{"compound": "wurtzite GaN with Li on 8.33% of the cation sites and Si on 16.7% of the cation sites", "system": "stress-free, one quasi-random Ga36Si8Li4N48 cell", "method": "DFT (r2SCAN)", "remark": "not checked against measurements", "a-axis length [angstrom]": 3.143, "c-axis length [angstrom]": 5.116}
{"compound": "Cu substituting for Ni at the Σ3 (112)[1-10] symmetric tilt grain boundary in CsCl-type NiAl", "system": "one solute atom per 0.80 nm²", "method": "RPBE", "remark": "not checked against measurements", "minimum segregation energy over all sites, relative to a substitutional site in bulk NiAl (negative if bound) [eV]": -0.13}
{"compound": "surface reaction MoO(OH)Cl2* + H* → MoOCl2* + H2O* on the Si-terminated Mo3Si(110) surface", "method": "RPBE//rev-vdW-DF2", "remark": "this method puts whole depositions too far uphill", "reaction energy for separately adsorbed reactants and products [eV]": 0.03}
{"compound": "tantalum(III) nitride", "space_group": "P-6m2, no. 187", "system": "H trapped at a vacancy of Ta, 2 Ta and 4 N around the hydrogen atom", "method": "RPBE on rescaled r2SCAN geometries", "remark": "not checked against measurements", "binding energy of interstitial hydrogen to the vacancy excluding ZPE (positive for attraction) [eV]": 1.24, "Eb(H–vacancy) for interstitial H (positive = bound, incl. r²SCAN ZPE) [eV]": 1.28}
{"compound": "InGaZnO4 in the amorphous phase", "system": "O atom (bonded to 2 In and 2 Zn; 3.32 Å from the defect) at an O vacancy (charge 0; the missing O was bonded to 2 In and 1 Zn; nearest metals Zn at 1.7 Å, In at 1.8 Å, In at 2.2 Å, Zn at 2.7 Å and Zn at 3.1 Å)", "method": "DFT (r2SCAN)", "remark": "such values missed their lab check; a learned potential made the glass; the sign means little, as η is near 1", "¹⁷O quadrupole coupling constant (C_Q) [MHz]": 2.84, "quadrupolar asymmetry parameter ηQ": 0.94}
{"compound": "Pt2Al", "space_group": "Pnma", "system": "r2SCAN structure, axes b < a < c", "method": "LAK + Boltzmann transport with a constant mean free path", "remark": "the same calculation in r2SCAN missed its lab check", "1/(e·abs(mean RH)) at 295 K [×10²² cm⁻³]": 5.17, "μH/λ at 295 K (mean free path λ in nm) [cm²/Vs]": 0.772}
{"compound": "magnesium aluminium oxide spinel", "space_group": "Fd-3m, no. 227", "system": "interstitial sodium atom (Na_i)", "method": "r2SCAN with HSE06 band edges + a hydrogenic model with r2SCAN's band mass", "remark": "a lower state may be missing; the host's gap may be too narrow", "charge-state transition level (0/+) referenced to the VBM [eV]": 7.10, "charge-state transition level (0/+) under the CBM [eV]": 0.08}
{"compound": "non-crystalline SiO2 carrying 4.1 OH per nm² of surface", "system": "Si atom (in a molecule with no bond to the surface; bonded to N and 3 C) of intact adsorbed trimethyl(pyrrolidino)silane, surface coverage 0.69 nm⁻²", "method": "r2SCAN ΔSCF on r2SCAN+rVV10 geometries", "remark": "its lab check passed, but had no case like this; one small patch, and a learned potential made the glass; the surface is metastable, as it has a lower form; at best metastable, as a reacted form is lower", "Si 2p3/2 binding energy (referenced to the vacuum level of the adsorbate-free surface, calibrated to one measured line) [eV]": 106.37, "Si 2p3/2 chemical shift referenced to the substrate's own Si 2p3/2 line [eV]": -2.49, "initial-state Si 2p3/2 chemical shift referenced to the substrate signal [eV]": -2.15, "final-state component of the Si 2p3/2 CLS (referenced to the substrate line) [eV]": -0.34}
{"compound": "wz-AlN with a cation-site Dy concentration of 4.17%", "system": "no applied stress, one SQS realization with cell contents Al46Dy2N48", "method": "r2SCAN+rVV10", "mean Z*⊥(Al), perpendicular to c [e]": 2.55, "mean BEC of Al along c [e]": 2.69, "mean Z*⊥(Dy), perpendicular to c [e]": 3.08, "mean BEC of Dy along c [e]": 3.24, "mean Z*⊥(N), perpendicular to c [e]": -2.57, "mean BEC of N along c [e]": -2.72}
{"compound": "clean Si(111)-2×2 with adatoms", "system": "band of the Si-H stretch of SiH bonded to four Si (one mode per cell) at the reacting site after the step Si2H6(g) → Si2H5* + H* (at an adatom and the nearest rest atom (bare Si and bare Si)), A_cell = 1.5 nm²", "method": "DFT (PBEsol)", "remark": "not checked against measurements; the product may have lower forms; rough, from few k-points", "IIR per cell (in-plane, x + y) [km/mol]": 1.7}
{"compound": "S on O's site near the interface of amorphous Al2O3 on monolayer MoS2", "system": "1.0 Å into the amorphous Al2O3 from interface 1, at a site bonded to 3 Al, Fermi level at the VBM of monolayer MoS2, against orthorhombic S8 and O2 molecules", "method": "r2SCAN+rVV10", "remark": "one site in one model; includes a wider rearrangement of the stack; not converged with the cell's size; not checked against measurements", "defect formation energy E_f for q = +2 [eV]": 2.45, "defect formation energy E_f for q = +1 [eV]": 2.91}
{"compound": "HfO2:Ti (Pca2₁, Ti on 6.25% of cation sites)", "system": "(111) layer under equibiaxial strain of -1%, one Hf30Ti2O64 special quasi-random cell, domain-wall-free polarization reversal through the tetragonal phase", "method": "DFT-LDA", "remark": "the same calculation in r2SCAN+rVV10 missed its lab check; the tetragonal structure is distorted; real films switch at far lower fields", "forward intrinsic coercive field (maximum-slope estimate from the switching path) [MV/cm]": 18.6, "intrinsic coercive field from the maximum slope of the switching path, backward [MV/cm]": 17.0}